* ordered Cs₁.₅Rb₀.₅Li₂SiO₄ (No. 1): r²SCAN mixing energy relative to Rb₂Li₂SiO₄ and Cs₂Li₂SiO₄ in the P1̄ structure 0.099 meV per atom